Computed values

InGaZnO4 quenched into the amorphous state at 270 K ps⁻¹, O atom (neighbours Ga at 1.85 Å (which has 4 O), Ga at 1.87 Å (3 O), Zn at 1.99 Å (4 O); 2.69 Å from the defect) at an O vacancy (charge +1; the missing O was bonded to 1 In, 1 Ga and 2 Zn; nearest metals Ga at 1.8 Å, In at 2.1 Å, Zn at 2.3 Å, Zn at 2.5 Å and In at 3.6 Å); HSE06 on r2SCAN geometries (remark: not checked against measurements; a learned potential made the glass; this form is never the stable one in HSE06); ¹⁷O Fermi contact term -41.5 MHz; ¹⁷O hyperfine coupling Axx (smallest-magnitude principal value) -33.7 MHz; principal ¹⁷O hyperfine coupling constant of intermediate magnitude -33.9 MHz; ¹⁷O hyperfine coupling Azz (largest-magnitude principal value) -57.0 MHz